Calculated properties

tetragonal ordered InP$_{0.5}$As$_{0.5}$ (No. 122) | r²SCAN+D4 | hole mass (harmonic mean over directions): 0.106 m_e
tetragonal ordered K$_{0.5}$Rb$_{0.5}$H (No. 123) | vdW-DF-C09 | bulk modulus: 16 GPa